Computed values

At the vdW-DF level, PdNi6Au3Sn2 [P-3m1, #164] shows a calculated band gap of 0.00 eV.
According to r2SCAN meta-GGA, Ru4Cu3Al3 [Cm, #8] has a calculated band gap of 0.00 eV.
According to HSE06@PBE, Al2TaNbO8 [Cm, #8] (-1% biaxial strain in the (100) plane) has a calculated band gap of 5.73 eV.
At the DFT (PBEsol) level, stannite Cu2CdGeTe4 (+1.2% biaxial strain in the (001) plane) shows a calculated band gap of 0.00 eV.
At the HSE06+D3(BJ) level, C10H5FN2 [P-1, #2] (at 1.5 GPa) (remark: doubtful: the cell isn't fully relaxed) shows a calculated band gap of 3.02 eV.
According to DFT (PBEsol), Sc2NO [R-3m] has a calculated band gap of 0.00 eV.
At the PBEsol+SOC level, Mg2Pt9Ir [P4/mmm, #123] shows a calculated band gap of 0.00 eV.
According to HSE06 hybrid DFT, CaNi4O8 [R-3m] has a calculated band gap of 1.46 eV.